First-principles data

Sc2Au3Ga5 in Cmc21 was studied in DFT-r2SCAN, where its mean atomic volume equals 17.9 Å³/atom.